Simulation summary

DFT (LDA) predicts that the (111) face-centered cubic cobalt surface (slab thickness = 18.3 Å) (remark: doubtful: it includes the strain energy of another functional's geometry) has a γ_surf of 2.64 J/m^2. Experiment gives Co (Fm-3m) a mean surface energy of 2.282 J/m² (high temperature, near melting point). DFT-PBE gives the (11-20) surface of GaAlN2 in R3m (9.5 Å film) a γ_surf of 1.95 J/m^2.